- YCoAl5 (P4/mmm): HSE06 hybrid DFT electronic DOS in a window of about ±0.2 eV centered on the Fermi energy 0.221 states/eV per atom, arithmetic mean of the Voigt and Reuss shear moduli 79.04 GPa, Young's modulus (Voigt–Reuss–Hill average) 187.7 GPa, c11 217.5 GPa, c12 40.40 GPa, c13 41.55 GPa
- Ag1 Au1 Sn1 (#107): HSE06 hybrid DFT electronic DOS in a window of about ±0.2 eV centered on the Fermi energy 0.252 states/eV per atom, ⟨vF⟩ 11.81 10⁵ m/s
- C1 La1 Sc1 (#59): WC electronic DOS in a window of about ±0.2 eV centered on the Fermi energy 1.082 states/eV per atom
- Co1 Lu1 O1 P1 (#129), (001) plane strained biaxially by -1.5%: HSE06 hybrid DFT electronic DOS in a window of about ±0.2 eV centered on the Fermi energy 0.143 states/eV per atom, electron spin polarization in an energy window around EF 34.21 %, largest local magnetic moment (spin contribution) 0.714 μB, strain-induced change in total energy 4.873 meV/atom, mean in-plane stress (negative in compression) -3.627 GPa
- B2 Ga1 N1 Sb2 (#156), cell parameters taken from GaB2NAs2: MS2 electronic DOS in a window of about ±0.2 eV centered on the Fermi energy 0.088 states/eV per atom
- Ru3 Ti2 Zr1 (#123): HSE06 hybrid DFT electronic DOS in a window of about ±0.2 eV centered on the Fermi energy 0.193 states/eV per atom, arithmetic mean of the Voigt and Reuss shear moduli 117.6 GPa, Young's modulus (Voigt–Reuss–Hill average) 300.6 GPa, c11 452.8 GPa, c12 104.2 GPa, c13 116.0 GPa
- Rh3 Sb1 (#221): DFT-LDA electronic DOS in a window of about ±0.2 eV centered on the Fermi energy 0.620 states/eV per atom, ⟨vF⟩ 3.171 10⁵ m/s
- Ir1 La1 Zn1 (#187), uniaxial strain ∥ [1-100]: +1.6%: rev-vdW-DF2 electronic DOS in a window of about ±0.2 eV centered on the Fermi energy 0.500 states/eV per atom, ⟨vF⟩ 4.150 10⁵ m/s, strain-induced change in total energy 0.347 meV/atom, uniaxial stress (tension positive) 0.170 GPa
- dinickel germanide (Ni2Ge) (#194): HISS electronic DOS in a window of about ±0.2 eV centered on the Fermi energy 0.362 states/eV per atom
- N1 Pd1 Sr2 Zn1 (#123): DFT-LDA electronic DOS in a window of about ±0.2 eV centered on the Fermi energy 0.341 states/eV per atom
- Ag1 Pd1 Zn1 (#107): AM05 electronic DOS in a window of about ±0.2 eV centered on the Fermi energy 0.264 states/eV per atom, ⟨vF⟩ 9.474 10⁵ m/s
- Ag4 Ni1 Rh1 (#47), cell parameters taken from RhPdAg4: DFT (PBEsol) electronic DOS in a window of about ±0.2 eV centered on the Fermi energy 0.844 states/eV per atom, largest local magnetic moment (spin contribution) 0.529 μB
- Al4 Pd2 Zn1 (#65): optB88-vdW electronic DOS in a window of about ±0.2 eV centered on the Fermi energy 0.225 states/eV per atom
- BaMgZn2 (Fm-3m): MN15-L electronic DOS in a window of about ±0.2 eV centered on the Fermi energy 0.664 states/eV per atom, ⟨vF⟩ 3.849 10⁵ m/s
- Ag3 Cu1 In2 (#6), under +1.5% shear between [001] and [010]: DFT-LDA electronic DOS in a window of about ±0.2 eV centered on the Fermi energy 0.257 states/eV per atom, strain-induced change in total energy 0.543 meV/atom, shear stress 0.586 GPa
- MnFe5P (P4/mmm): r2SCAN meta-GGA (remark: doubtful: it relaxed to a cell whose proportions differ from the given one's by over 8%) electronic DOS in a window of about ±0.2 eV centered on the Fermi energy 0.627 states/eV per atom, electron spin polarization in an energy window around EF -46.01 %, largest local magnetic moment (spin contribution) 3.729 μB
- Ba1 La1 O5 Ti2 (#123): r2SCAN+D3(BJ)-ATM electronic DOS in a window of about ±0.2 eV centered on the Fermi energy 0.373 states/eV per atom
- Au5 Ge1 (#12): BEEF-vdW (remark: doubtful: it relaxed to a cell whose proportions differ from the given one's by over 8%) electronic DOS in a window of about ±0.2 eV centered on the Fermi energy 0.332 states/eV per atom
- La2NiGa (Amm2), on the lattice of La2PtGa: vdW-DF-cx electronic DOS in a window of about ±0.2 eV centered on the Fermi energy 1.332 states/eV per atom, ⟨vF⟩ 1.878 10⁵ m/s
- MoNiAs (P-62m): HSE06 hybrid DFT (remark: doubtful: the average over energy may be far from the value at the Fermi level itself, and can even change the other way) electronic DOS in a window of about ±0.2 eV centered on the Fermi energy 0.635 states/eV per atom
- Bi1 Ga4 P3 (#160): DFT (PBEsol) electronic DOS in a window of about ±0.2 eV centered on the Fermi energy 0.167 states/eV per atom
- ReIr3 (P63/mmc): r2SCAN meta-GGA (remark: doubtful) electronic DOS in a window of about ±0.2 eV centered on the Fermi energy 0.755 states/eV per atom
- Ag1 La2 Rh2 (#10): DFT (PBEsol) (remark: doubtful: it relaxed to a cell whose proportions differ from the given one's by over 8%) electronic DOS in a window of about ±0.2 eV centered on the Fermi energy 0.643 states/eV per atom, arithmetic mean of the Voigt and Reuss shear moduli 19.03 GPa, Young's modulus (Voigt–Reuss–Hill average) 52.96 GPa, Hill-averaged Poisson ratio 0.392, longitudinal sound velocity vl (polycrystalline) 3.520 km/s, polycrystalline transverse sound velocity 1.485 km/s
- Cr1 Ni3 (#221), cell parameters taken from CrIr3: SCAN+rVV10 (remark: doubtful: the cells may be in different spin or electronic states, so their differences needn't come from the stated change) electronic DOS in a window of about ±0.2 eV centered on the Fermi energy 1.236 states/eV per atom, ⟨vF⟩ 2.417 10⁵ m/s, electron spin polarization in an energy window around EF 30.27 %, largest local magnetic moment (spin contribution) 3.211 μB
- Cu1 Mo5 (#65), cell parameters taken from TiMo5: DFT (PBEsol) electronic DOS in a window of about ±0.2 eV centered on the Fermi energy 1.234 states/eV per atom
- alpha-tin (#227), at 0.5 GPa: HSE06 hybrid DFT electronic DOS in a window of about ±0.2 eV centered on the Fermi energy 0.009 states/eV per atom
- Al1 Mg2 Pd2 (#71), +1.5% axial strain along [001] at fixed cross-section: r2SCAN meta-GGA electronic DOS in a window of about ±0.2 eV centered on the Fermi energy 0.366 states/eV per atom, strain-induced change in total energy 1.201 meV/atom, uniaxial stress (tension positive) 1.530 GPa
- Mo1 V2 W1 (#225), at 1.5 GPa: DFT (PBEsol) electronic DOS in a window of about ±0.2 eV centered on the Fermi energy 0.707 states/eV per atom, ⟨vF⟩ 6.351 10⁵ m/s
- Be1 Sn2 Te4 Zn1 (#12): r2SCAN meta-GGA electronic DOS in a window of about ±0.2 eV centered on the Fermi energy 0.222 states/eV per atom
- Hf1 Pd1 Zn1 Zr1 (#99): DFT (PBEsol) electronic DOS in a window of about ±0.2 eV centered on the Fermi energy 0.849 states/eV per atom, ⟨vF⟩ 3.110 10⁵ m/s, arithmetic mean of the Voigt and Reuss shear moduli 35.57 GPa, Young's modulus (Voigt–Reuss–Hill average) 98.07 GPa, c11 162.0 GPa, c12 129.9 GPa
- C1 F3 Hf4 (#221), cell parameters taken from Hf4CN3: r2SCAN meta-GGA electronic DOS in a window of about ±0.2 eV centered on the Fermi energy 0.408 states/eV per atom
- TaAu2 (I4/mmm): DFT (PBEsol) electronic DOS in a window of about ±0.2 eV centered on the Fermi energy 0.687 states/eV per atom, ⟨vF⟩ 3.858 10⁵ m/s